At the LC-ωPBE-D3(BJ)/SMD//B3LYP-D4 level, the SiF₃-Ge(GeH₃)₃ + CH3C(O)OOH reaction in water (Si-Ge bond oxidation, cluster model of SiGe) (1 M etchant, 3 extra explicit solvent waters, competing path to the lowest found, oxidation in multiple steps) (remark: this method missed its lab check; ωB97M-V's barriers for Ge and SiGe are far above those from measured etch rates) shows a Gibbs energy of activation at 25 °C taken as the largest increase from the reactants or any preceding minimum of 68.8 kJ/mol.